According to PBEsol, the neutral V_Mg defect in rhombohedral MgGa₅ intermetallic (R32) (supercell of 24 atoms, under gallium-rich conditions) has a formation energy of 0.49 eV.

According to HSE06, the neutral La_Ag defect in hexagonal LaAg₃Zn₂ intermetallic (P6/mmm) (36-atom cell, chemical potentials of the pure elements) (remark: doubtful: it includes the strain energy of another functional's geometry) has a formation energy of 1.01 eV.

According to PET-OMat-S (machine-learned potential), a neutral Li vacancy in RbLi2YCl6 (R-3) (40-atom cell, from the pure elements) has a formation energy of 3.50 eV.

According to PBEsol, a neutral Ti vacancy (11-fold site) in Ti3Bi (C2) (32-atom cell, Ti-rich) has a formation energy of 1.78 eV.

According to mBEEF, the neutral V_Se defect in trigonal lead selenide (PbSe) (P-3m1) (supercell of 36 atoms, under lead-rich conditions) (remark: doubtful: it includes the strain energy of another functional's geometry) has a formation energy of 0.72 eV.

According to r2SCAN+rVV10, the neutral Pd_Ni defect in cubic ScPdNi₄ intermetallic (F-43m) (24-atom cell, chemical potentials of the pure elements) has a formation energy of 0.07 eV.

According to PBEsol, the neutral V_S defect (site 2 of 5) in trigonal ordered Hf₀.₅Zr₀.₅S₁.₂₅Se₀.₇₅ (P3m1) (36-atom cell, chemical potentials of the pure elements) (remark: doubtful: it includes the strain energy of another functional's geometry) has a formation energy of 3.83 eV.

At the PBEsol level, the neutral V_Mo defect in tetragonal calcium molybdenum oxide (CaMoO₄) (I4₁/amd) (48-atom cell, chemical potentials of the pure elements) shows a formation energy of 16.22 eV.

At the LDA level, the neutral Ca_Ga defect (4-fold site) in tetragonal Ca₂Ir₄Ga₃Sn intermetallic (P-4m2) (30-atom cell, chemical potentials of the pure elements) (remark: doubtful: it includes the strain energy of another functional's geometry) shows a formation energy of 0.08 eV.

At the r²SCAN level, the neutral Ge_Si defect (site 1 of 2) in monoclinic Sn₃Ge₃Si (Cm) (42-atom cell, chemical potentials of the pure elements) shows a formation energy of -0.20 eV.

At the r²SCAN level, the neutral Sb_Ga defect in monoclinic indium gallium antimonide (In₂GaSb₃) (P2₁) (24-atom cell, chemical potentials of the pure elements) (remark: doubtful) shows a formation energy of 1.72 eV.

At the PET-MAD-S 1.6 (machine-learned potential) level, the neutral V_Mo defect (3-fold site) in trigonal tantalum molybdenum aluminum carbide (Ta₃Mo₃Al₂C₄) (P-3m1) (48-atom cell, chemical potentials of the pure elements) shows a formation energy of 1.45 eV.